Simulation summary

RPBE//r2SCAN+rVV10 predicts that the reaction (O)2Ti(NMe2)2* + H2O → (O)2Ti(NMe2)(OH)* + HNMe2 (co-reactant's ligand exchange; following O-H* + Ti(NMe2)4 → O-Ti(NMe2)3* + HNMe2 and then O-H* + O-Ti(NMe2)3* → (O)2Ti(NMe2)2* + HNMe2; the grafted Ti is bonded to two O of the surface) on hydroxylated TiO₂ (anatase) (001), 4.7 terminal OH/nm^2 (1.28 nm² supercell) (remark: not checked against measurements; the starting fragment isn't quite the equation's) has an energy of the separated products relative to the separated reactants of -0.49 eV, an energy of the adsorbed products relative to the separated reactants, before desorption of -0.64 eV and a product desorption energy of 0.15 eV.

r2SCAN+rVV10 predicts that the etch step XeF2(g) → F (on 1 Mo) + XeF (near the surface, with no covalent bond to it) (XeF2 breaking its Xe-F bond) on clean β-Mo₂N(001) (1.44 nm² supercell) (remark: not checked against measurements; r2SCAN+rVV10's magnetism here may be an artefact; the surface is metastable, as it has a lower form) has a ΔE from the separated reactants to the product of -4.04 eV.

r2SCAN+rVV10//rev-vdW-DF2 gives the reaction Ni(CH3CH(CH2)CH3)Cl* + H* → NiCl* + CH3CH(CH3)CH3* on Al-terminated NiAl(100) (remark: this method puts whole depositions too far uphill) a reaction energy with each species adsorbed separately of 0.52 eV.

r2SCAN on r2SCAN+rVV10 geometries gives the reaction Y-O + HCl → Y-Cl + H-O of one molecule with one Y-O bond in non-crystalline Y₂O₃ (for one 2.32 Å Y–O bond chosen for its low-energy transition state, attacked Y coordinated by 6 O, leaving O by 3 Y, Y–O–Y angles 96° and 131° to that bond) (remark: the same calculation in r2SCAN+rVV10 missed its lab check on reaction energies; a learned potential made the glass; other bonds change too; the search is unsure in glasses with a metal; the molecule falls apart with no barrier) an E(product) − E(empty glass) − E(free molecule) of -1.02 eV.

optB88-vdW//rev-vdW-DF2 predicts that *Al(CH₃)₃F → *Al(CH₃)₃ + *F over Pt(111) (remark: this method puts whole depositions too far uphill; a bond is so stretched that an adsorbate may be little more than its pieces) has a reaction energy with each species adsorbed separately of 1.67 eV.

RPBE//rev-vdW-DF2 gives HCHO* → CH₂* + O* on ethylbenzene-precovered Ru(0001) (1.3 molecules/nm²) (1.59 nm² cell, PhEt: ethylbenzene) (remark: not checked against measurements) a reaction energy with each species adsorbed separately of -1.06 eV.

rev-vdW-DF2 predicts that the reaction HCl* → Cl* + H* on Si-terminated Mo₃Si(110) precovered with 11.8 N per nm² (supercell area of 1.35 nm²) (remark: not checked against measurements; the surface itself rearranges; the layer rearranges into a lower form than its reference; an adsorbed state may be short-lived; the layer rearranges into a higher form than its reference, and a lower one may exist; the layer has a lower arrangement that the search missed; may include a further rebuilding of the surface) has a reaction energy with each species adsorbed separately of -3.00 eV.

RPBE//rev-vdW-DF2 predicts that the reaction Hf(CH3O)(MeCp)2* → Hf(MeCp)2* + CH3O* on Hf/N-terminated HfN(100) (remark: this method puts whole depositions too far uphill) has a reaction energy with each species adsorbed separately of -0.18 eV.

r2SCAN+rVV10//rev-vdW-DF2 gives SiCl₂F* → SiClF* + Cl* on the Si/Ti-terminated C54-TiSi₂(131) surface (lattice parameters a < b < c) (remark: not checked against measurements) a reaction energy with each species adsorbed separately of -0.94 eV.

PBE0-D3(BJ) on r2SCAN+rVV10 geometries gives the reaction Ge-Se + HCl → Ge-Cl + H-Se of one molecule with one Ge-Se bond in amorphous GeSe (at one 2.4 Å bond picked as typical, with the attacked Ge bonded to 4 Se, and the leaving Se to 2 Ge at an angle of 98° to the bond) (remark: the same calculation in r2SCAN+rVV10 missed its lab check on reaction energies; a learned potential made the glass) an E(product) − E(empty glass) − E(free molecule) of 0.67 eV.

r2SCAN+rVV10 predicts that the reaction La-O + H2 → La-H + H-O of one molecule with one La-O bond in non-crystalline LaAlO₃ (for cleavage of one typical La–O bond of length 2.5 Å, La center bound to 8 O, departing O bound to 1 Al and 3 La, angles at O of 92°, 98° and 104° to the bond) (remark: this method missed its lab check on reaction energies; a learned potential made the glass; other bonds change too; the search is unsure in glasses with a metal; includes a lasting rearrangement of the glass) has an E(product) − E(empty glass) − E(free molecule) of 1.61 eV.

optB88-vdW//rev-vdW-DF2 gives the reaction cyclo[C(CH3)(O)CHCCHCH]* → cyclo[C(CH3)(O)CHCCCH]* + H* on Rh(100) (remark: not checked against measurements) a reaction energy with each species adsorbed separately of 0.16 eV.

RPBE//r2SCAN+rVV10 gives the reaction H2O(g) + C2H5* → OH* + C2H6(g) (exchange with a surface group; the molecule's H atom bonds to the surface group's C atom, and the rest of the molecule stays on the surface) at a surface Al atom on otherwise pristine AlN(112̄0) surface (H adsorbed on a neighboring N atom, simulation cell of 1.07 nm²) (remark: not checked against measurements) a reaction energy with reactants and products at infinite separation of -1.70 eV.

RPBE//r2SCAN+rVV10 gives the reaction O-H* + Sb(OEt)3 → O-Sb(OEt)2* + EtOH (first ligand exchange) on hydroxylated monoclinic HfO₂(1̄11) surface with terminal and bridging OH densities of 2.3 and 2.3 nm⁻², respectively (1.31 nm² supercell) (remark: not checked against measurements) an energy change from the separated reactants to the separated products, at the energetically preferred site found of -0.51 eV.

r2SCAN+rVV10//rev-vdW-DF2 gives the reaction Al(C2H5)3F* → Al(C2H5)3* + F* on Al-terminated D023-ZrAl3(110) (remark: this method puts whole depositions too far uphill) a reaction energy with each species adsorbed separately of -0.09 eV.

r2SCAN+rVV10 gives the reaction Si-O + H2S → Si-SH + H-O of one molecule with one Si-O bond in non-crystalline La₂Si₂O₇ (at one typical bond) (remark: this method missed its lab check on reaction energies; a learned potential made the glass; the search is unsure in glasses with a metal; many such bonds gave no path) an E(product) − E(empty glass) − E(free molecule) of 1.72 eV.

r2SCAN+rVV10 gives the etch step (*N)SiF3 + HCl(g) → *NH + SiClF3(g) (HCl breaking the last Si-N back bond; once the site has reacted with 2 HF) on non-crystalline Si₃N₄ with surface concentrations [NH₂] = 4.3 nm⁻² and [NH] = 4.3 nm⁻² (four-coordinate Si site, Si-F = 1.57/1.58/1.59 Å and Si-N = 1.68 Å in the initial state, 1.68 Å bond dissociates, 1.16 nm² periodic cell) (remark: not checked against measurements; one patch of a glass that a learned potential made; one site of one small amorphous model; the reference surface relaxed to a lower form; the surface is metastable, as it has a lower form) a rxn energy (sep. reactants → sep. products, best site found) of -0.22 eV.

HSE06-D3(BJ)//r2SCAN+rVV10 with a CCSD(T) cluster correction predicts that the etch step (*O)(*Si)(*SiF)SiF + F(g) → (*O)(*SiF)SiF2 + *Si• (F• breaking the Si-Si back bond; O inserted in one of its back bonds) on (2×1) Si(100) with F on every dimer atom, one each (1.18 nm² supercell) (remark: not checked against measurements; its electronic state is in doubt) has a ΔE from the separated reactants to the product of -4.34 eV.

optB88-vdW//rev-vdW-DF2 gives the reaction Cu(C2H5)* + H* → Cu* + C2H6* on Al/Cu-terminated θ-CuAl2(101) (remark: this method puts whole depositions too far uphill) a reaction energy with each species adsorbed separately of -0.50 eV.

RPBE//r2SCAN+rVV10 gives the reaction SiH2CH3* → SiH(CH3)* + H* (decomposition of an adsorbed fragment; the group's H moves to a surface Ge atom that is three or more bonds from its site, and its Si atom bonds to a surface Ge atom that is two bonds from its site) at the two atoms of one dimer (Ge-SiH2CH3 and Ge-H) on otherwise clean Si(001)-(2×1) with a Ge top layer (2.36 nm² supercell) (remark: not checked against measurements; the reference surface relaxed to a lower form) a reaction energy to the product at the most stable site found of -0.13 eV.

RPBE//rev-vdW-DF2 predicts that adsorbed CH₃NCH → adsorbed CH₂NCH + adsorbed H on η2-CuAl(001) with Al/Cu termination, lattice axes labelled so that b < c < a (remark: not checked against measurements) has a reaction energy with each species adsorbed separately of 0.58 eV.

PBE0-D3(BJ) on r2SCAN+rVV10 geometries gives the reaction Si-O + H2S → Si-SH + H-O of one molecule with one Si-O bond in amorphous SiOCN with 11% H (modelled as Si40O40N18C10H14) (at one 1.66 Å bond picked as typical, with the attacked Si bonded to 2 O, 1 N and 1 C, and the leaving O to 2 Si at an angle of 120° to the bond) (remark: the same calculation in r2SCAN+rVV10 missed its lab check on reaction energies; the glass is a bond-switching model; the attacked bond doesn't fully break) an E(product) − E(empty glass) − E(free molecule) of 2.20 eV.

r2SCAN+rVV10//rev-vdW-DF2 gives splitting of surface-bound IrO(acac) into IrO* and acac* at Ir(100) (acac: acetylacetonate) (remark: this method puts whole depositions too far uphill) a reaction energy with each species adsorbed separately of -1.05 eV.

RPBE//r2SCAN+rVV10 gives the etch step CCl4(g) → CCl (on 4 Ni) + 3 Cl (each on 4 Ni) (CCl4 breaking its C-Cl bond) on bare Ni(100) (0.96 nm² cell) (remark: not checked against measurements) a ΔE from the separated reactants to the product of -5.81 eV.

r2SCAN+rVV10//rev-vdW-DF2 predicts that scission of surface-bound CHCCHCO into surface-bound CHCCH and CO on the Al/Ru termination of RuAl(110) (remark: not checked against measurements; the slab's lower magnetic state isn't used) has a reaction energy with each species adsorbed separately of -0.20 eV.

RPBE//rev-vdW-DF2 gives the reaction Ni(CH2CHCH2)(Cp)* + H* → Ni(Cp)* + CH3CHCH2* on Al-terminated Ni2Al3(10-11) (remark: this method puts whole depositions too far uphill) a reaction energy with each species adsorbed separately of -3.14 eV.

optB88-vdW//rev-vdW-DF2 predicts that *SiH₂(CH₃)₂ → *SiH(CH₃)₂ + *H over Co(0001) (remark: not checked against measurements) has a reaction energy with each species adsorbed separately of -1.48 eV.

RPBE//rev-vdW-DF2 gives the reaction H2O* → OH* + H* on Mo(321) precovered with 1.8 acac per nm² (1.67 nm² cell, acac: acetylacetonate) (remark: not checked against measurements; the layer has a lower arrangement that the search missed) a reaction energy with each species adsorbed separately of -1.69 eV.

RPBE//rev-vdW-DF2 gives SiI₂CH₃(a) → CH₃(a) + SiI₂(a) at the Si-terminated Mo₅Si₃(110) surface (remark: not checked against measurements) a reaction energy with each species adsorbed separately of -0.18 eV.

ωB97M-V//r2SCAN+rVV10 gives the reaction Si2Cl6 → SiCl3* + SiCl3* (dissociative adsorption; SiCl3 = trichlorosilyl) on pristine InP(110) surface (1.47 nm² supercell) (remark: not checked against measurements) a ΔE_rxn from the separated reactants to the product of -1.93 eV.

ωB97M-V//r2SCAN+rVV10 predicts that the etch step *AlF2 + HF(g) → *AlF2-F + H (on 1 O), where F is shared with Al (HF splitting its H-F bond; once the site has reacted with 2 HF) on Al₂O₃(0001) (α phase, bare surface) (1.37 nm² supercell) (remark: not checked against measurements) has a ΔE from the separated reactants to the product of -3.42 eV.

RPBE//rev-vdW-DF2 predicts that the cyclo[CCHCHCHCH](a) → CHCHCHCCH(a) step on a CoSi₂(110) slab with mixed Co–Si termination (remark: not checked against measurements) has a reaction energy with each species adsorbed separately of -0.25 eV.